Computed values

the gas-phase reaction [Sc(OtBu)3]2 → 2 Sc(OtBu)3 was studied in a collision-limit estimate on ωB97M-V//PBE0-D3(BJ) (remark: not checked against measurements), where its log10 of an upper bound on the high-pressure rate constant in s⁻¹ (200 °C) equals -9.4, its log10 of an upper bound on the high-pressure rate constant in s⁻¹ (300 °C) equals -3.5 and its log10 of an upper bound on the high-pressure rate constant in s⁻¹ (400 °C) equals 0.6.

Within harmonic transition-state theory on rev-vdW-DF2, the reaction AlH2(hfac)* → AlH(hfac)* + H* on Rh(111) (hfac: hexafluoroacetylacetonate) (remark: this method missed its lab check on barriers; the barrier may be too low, as DFT didn't follow the whole path) is found to have a log10 of the forward rate constant in s⁻¹ (200 °C) of 12.8, a log10 of the forward rate constant in s⁻¹ (300 °C) of 12.8, a log10 of the forward rate constant in s⁻¹ (400 °C) of 12.8, a log10 of the backward rate constant in s⁻¹ (300 °C, per site at unit coverages) of 6.1 and a log10 of the reaction probability per collision from the gas (300 °C) of 0.0.